Calculated properties

r²SCAN, static, by perturbation theory run on Li2SrGeS4 in I-42m finished: zero-frequency second-order non-linear optical coefficient d of the powder = 6.04 pm/V, largest zero-frequency second-harmonic coefficient d for co-polarized fields = 8.26 pm/V